Calculated properties

r²SCAN run on Eu2P3O10 (No. 8) finished: europium site moment = 6.37 μ_B
r²SCAN run on intermetallic Pd8GaSn2 (No. 71) finished: electron occupation of the 4d subshell per palladium atom = 9.4, EF-referenced center of mass of the occupied Pd 4d partial DOS = -2.89 eV, electron occupation of the 4s subshell per gallium atom = 1.2, EF-referenced center of mass of the occupied Ga 4s partial DOS = -7.03 eV, electron occupation of the 4p subshell per gallium atom = 2.1, EF-referenced center of mass of the occupied Ga 4p partial DOS = -3.53 eV
r2SCAN+U+rVV10 run on Li4VBr6F (No. 8) finished: mean Li Bader volume = 3.7 Å3, mean V Bader volume = 10.2 Å3, mean Br Bader volume = 37.9 Å3, mean F Bader volume = 16.4 Å3
r2SCAN+rVV10 run on Cd4Se3S (No. 31) finished: modulus of rigidity (G) = 14.4 GPa, Young modulus = 39.8 GPa, Poisson's ratio = 0.38, crystallographic density Dx = 5.42 g/cm³, B = 56.0 GPa, universal anisotropy factor AU = 0.21
r²SCAN run on intermetallic Ta2WMn (No. 225) finished: μ0M = 0.13 T, electron spin polarisation at εF = -61 %
r2SCAN+rVV10 run on C12H8Cl2N4Ni (No. 43) finished: atomic volume = 11.3 A^3/atom
r2SCAN+rVV10 run on La2NICl2 (C2/m) finished: minimum lanthanum–nitrogen bond distance d_min = 2.37 Å, minimum lanthanum–chlorine bond distance d_min = 2.88 Å, minimum lanthanum–iodine bond distance d_min = 3.32 Å
r²SCAN run on intermetallic BaSn (No. 141) finished: elastic tensor component C11 = 50.6 GPa, elastic tensor component C12 = 18.5 GPa, elastic tensor component C13 = 15.5 GPa, elastic tensor component C33 = 50.9 GPa, elastic tensor component C44 = 12.2 GPa, elastic tensor component C66 = 28.4 GPa
r2SCAN+rVV10 run on C18H10F4N2O5Zn (No. 2) finished: Vzz at the Zn nucleus = -2.03 ×10²¹ V/m², asymmetry parameter of the electric field gradient at Zn = 0.81, magnitude of CQ(Zn) = 5.99 MHz, highest nuclear quadrupole resonance frequency of zinc = 1.63 MHz
r²SCAN run on ScCm2NbO7 (No. 74) finished: magnitude of the Cm spin magnetic moment with spin-orbit coupling = 6.15 μ_B
r²SCAN run on FeSi3 (iron silicide) (No. 11) finished: mean Fe Bader volume = 12.0 Å3, mean Si Bader volume = 14.2 Å3
r²SCAN run on RbLiSO3·2H2O (Cm) finished: energy separation ΔE to the next valence band = 0.93 eV